Calculated properties

adsorbed Mg cluster of size n = 2 on Ag(111), lowest-energy structure lying parallel to the surface / r²SCAN+rVV10 / shortest Mg-Mg distance within the cluster: 3.20 Å / shortest distance to a surface Ag atom: 2.70 Å / net Bader charge on the cluster: 1.87 e / net Hirshfeld spin moment on the cluster: 0.0 μB / adhesion energy against the free cluster frozen in this shape (positive if bound): 3.04 eV
3-atom Mg nanocluster on the (101) face of α-cristobalite SiO2 carrying 2.4 Me3SiO groups/nm² and 2.4 OH groups/nm², most stable isomer not lying flat on the surface / r²SCAN+rVV10 (remark: may include a change of the surface itself; an atom lies within the surface) / shortest Mg-Mg distance within the cluster: 3.07 Å / shortest distance to a surface O atom: 2.16 Å / net Bader charge on the cluster: 0.38 e / net Hirshfeld spin moment on the cluster: 0.0 μB / adhesion energy against the free cluster frozen in this shape (positive if bound): 0.65 eV
a 6-atom Mg cluster on bare β-Si3N4(0001), lowest flat-lying form / r²SCAN+rVV10 (remark: the surface is metastable, as it has a lower form; the flat form isn't level) / shortest Mg-Mg distance within the cluster: 2.95 Å / shortest distance to a surface N atom: 2.04 Å / net Bader charge on the cluster: 8.98 e / net Hirshfeld spin moment on the cluster: 0.7 μB / adhesion energy against the free cluster frozen in this shape (positive if bound): 18.12 eV